DFT results

Q: What does DFT-PBEsol give for the rubidium potassium gold arsenide RbK4AuAs2 (space group R-3m) (remark: doubtful)?
A: The average ε_∞ is 6.688 and the n_avg (long-wavelength limit, mean over directions) is 2.586.

Q: What does DFT-PBEsol give for BaSrAg2S2Se (space group Cm) (under 1 GPa) (remark: doubtful)?
A: The average ε_∞ is 7.535 and the n_avg (long-wavelength limit, mean over directions) is 2.745.

Q: What does r2SCAN+D4 give for Zn4Se2STe (space group I-42m)?
A: The average ε_∞ is 6.577 and the n_avg (long-wavelength limit, mean over directions) is 2.565.

Task: estimate the r2SCAN+D3(BJ) result for the yttrium tungsten oxide Y6WO12 (space group R-3).
Answer: average ε_∞ 4.215, n_avg (long-wavelength limit, mean over directions) 2.053 and n_e − n_o -0.052